[LAK ΔSCF on r2SCAN geometries] amorphous InGaZnO4, metal atom (of those within 4 Å) whose 1s level changes most at an O vacancy (charge +2) (remark: not checked against measurements; a learned potential made the glass; without the cell's charged background, about 0.2 eV higher per unit of positive charge; some sites include a lasting rearrangement of the glass): Zn 2p ⟨ΔE_b⟩ over the 23 sites with bonds to 4 O (zero at the mean Zn binding energy of the film without defects) = 0.36 eV
[LAK ΔSCF on r2SCAN geometries] amorphous In-Ga-Zn oxide (In:Ga:Zn = 1:3:6), Zn atom (neighbours O at 1.85, 1.90 and 1.92 Å; nearest metal Zn at 3.07 Å; 2.31 Å from the defect) at an O vacancy (charge +2; the missing O was bonded to 1 Ga and 3 Zn; nearest metals Zn at 2.3 Å, Zn at 2.5 Å, Zn at 2.6 Å, Ga at 2.8 Å and Zn at 3.2 Å) (remark: not checked against measurements; a learned potential made the glass; includes a lasting rearrangement of the glass; without the cell's charged background, about 0.2 eV higher per unit of positive charge): Zn 2p core-level binding energy shift relative to the Zn average in the defect-free film = 0.84 eV